{"formula": "pair of neutral Ar and Kr atoms in vacuum", "case": "lowest electronic state found, spin-unrestricted", "xc": "scalar-relativistic r2SCAN", "expectation value of S² (0.5 Å apart)": 2.01, "expectation value of S² (0.6 Å apart)": 2.00, "expectation value of S² (0.7 Å apart)": 2.00, "expectation value of S² (0.8 Å apart)": 2.00, "expectation value of S² (0.9 Å apart)": 2.00, "expectation value of S² (1 Å apart)": 2.00}
{"formula": "B2 CuPd", "sg": "Pm3̄m, #221", "case": "r2SCAN structure", "xc": "r2SCAN + SOC + Boltzmann transport with a constant relaxation time", "remark": "the same calculation in r2SCAN missed its lab check on Hall coefficients for a constant mean free path; the mean Hall coefficient's sign depends on the scattering that is assumed", "ordinary weak-field Hall coefficient at 295 K (negative if electron-like) [×10⁻¹⁰ m³/C]": -0.666}
{"formula": "reaction Ta((CH3)3CN)(N(CH3)2)3(g) + 2/3 Si3H8(g) → TaSi2(s) + CH3C(CH2)CH3(g) + 2 CH3NCH2(g) + 2 HCN(g) + 37/6 H2(g)", "xc": "ωB97M-V with measured sublimation enthalpies and rev-vdW-DF2's formation energy of the solid", "remark": "this method missed its lab check", "reaction enthalpy at 298 K [eV]": 4.86}
{"formula": "gaseous TaCl4(StBu)", "case": "name: (tert-butanethiolato)tetrachlorotantalum", "xc": "ωB97M-V without VV10//ωB97X-D3(BJ)", "remark": "not checked against measurements", "mean static electronic polarizability [Å³]": 26.4}